First-principles data

At the a learned potential, on a structure that the potential relaxed and DFT didn't level, Ni3Al2Si [P4/mmm, No. 123] shows a volume by a learned potential, on a structure that it relaxed and DFT didn't of 11.50 Å³ per atom, a formation energy by a learned potential, on a structure that it relaxed and DFT didn't of -0.578 eV per atom and an energy above rivals by a learned potential, on a structure that it relaxed and DFT didn't of 42 meV per atom.

At the a learned potential, on a structure that the potential relaxed and DFT didn't level, Co18Ge17B [Cm] shows a volume by a learned potential, on a structure that it relaxed and DFT didn't of 13.36 Å³ per atom, a formation energy by a learned potential, on a structure that it relaxed and DFT didn't of -0.181 eV per atom and an energy above rivals by a learned potential, on a structure that it relaxed and DFT didn't of 51 meV per atom.

At the a learned potential, on a structure that the potential relaxed and DFT didn't level, Ag2Te3I2 [R-3m] shows a volume by a learned potential, on a structure that it relaxed and DFT didn't of 33.98 Å³ per atom, a formation energy by a learned potential, on a structure that it relaxed and DFT didn't of -0.058 eV per atom and an energy above rivals by a learned potential, on a structure that it relaxed and DFT didn't of 117 meV per atom.

At the a learned potential, on a structure that the potential relaxed and DFT didn't level, BeAl2SnN4 [I-4, No. 82] shows a volume by a learned potential, on a structure that it relaxed and DFT didn't of 10.68 Å³ per atom, a formation energy by a learned potential, on a structure that it relaxed and DFT didn't of -1.005 eV per atom and an energy above rivals by a learned potential, on a structure that it relaxed and DFT didn't of 73 meV per atom.

At the a learned potential, on a structure that the potential relaxed and DFT didn't level, Mn2IrB5 [P-3m1] shows a volume by a learned potential, on a structure that it relaxed and DFT didn't of 8.42 Å³ per atom, a formation energy by a learned potential, on a structure that it relaxed and DFT didn't of -0.231 eV per atom and an energy above rivals by a learned potential, on a structure that it relaxed and DFT didn't of 56 meV per atom.

According to a learned potential, on a structure that the potential relaxed and DFT didn't, NiRh3Bi8 [Cm, No. 8] has a volume by a learned potential, on a structure that it relaxed and DFT didn't of 23.86 Å³ per atom, a formation energy by a learned potential, on a structure that it relaxed and DFT didn't of -0.141 eV per atom and an energy above rivals by a learned potential, on a structure that it relaxed and DFT didn't of 11 meV per atom.

According to a learned potential, on a structure that the potential relaxed and DFT didn't, LiHCO3 [P-1] has a volume by a learned potential, on a structure that it relaxed and DFT didn't of 9.63 Å³ per atom, a formation energy by a learned potential, on a structure that it relaxed and DFT didn't of -1.716 eV per atom and an energy above rivals by a learned potential, on a structure that it relaxed and DFT didn't of -2 meV per atom.

According to a learned potential, on a structure that the potential relaxed and DFT didn't, SrSc2Hf2N5 [C2/m, No. 12] has a volume by a learned potential, on a structure that it relaxed and DFT didn't of 12.48 Å³ per atom, a formation energy by a learned potential, on a structure that it relaxed and DFT didn't of -1.790 eV per atom and an energy above rivals by a learned potential, on a structure that it relaxed and DFT didn't of 93 meV per atom.

At the a learned potential, on a structure that the potential relaxed and DFT didn't level, SnVB2O6 [R-3] shows a volume by a learned potential, on a structure that it relaxed and DFT didn't of 9.69 Å³ per atom, a formation energy by a learned potential, on a structure that it relaxed and DFT didn't of -2.429 eV per atom and an energy above rivals by a learned potential, on a structure that it relaxed and DFT didn't of 40 meV per atom.

According to a learned potential, on a structure that the potential relaxed and DFT didn't, LaTiN2 [P4/nmm, No. 129] has a volume by a learned potential, on a structure that it relaxed and DFT didn't of 14.22 Å³ per atom, a formation energy by a learned potential, on a structure that it relaxed and DFT didn't of -1.514 eV per atom and an energy above rivals by a learned potential, on a structure that it relaxed and DFT didn't of 109 meV per atom.

At the a learned potential, on a structure that the potential relaxed and DFT didn't level, Ta2SbO6F3 [P6222, No. 180] shows a volume by a learned potential, on a structure that it relaxed and DFT didn't of 14.91 Å³ per atom, a formation energy by a learned potential, on a structure that it relaxed and DFT didn't of -2.705 eV per atom and an energy above rivals by a learned potential, on a structure that it relaxed and DFT didn't of 41 meV per atom.